As2Se3 [C2/m], Hf_As center, 4i Wyckoff site, 6 Se neighbours, mean distance 2.68 Å; r2SCAN+rVV10; shortest Hf–Se bond length, q = +1: 2.61 angstrom; distance of the Hf atom from the lattice site, charge +1: 0.12 angstrom; shortest Hf–Se bond length, q = -1: 2.57 angstrom; distance of the Hf atom from the lattice site, charge -1: 0.12 angstrom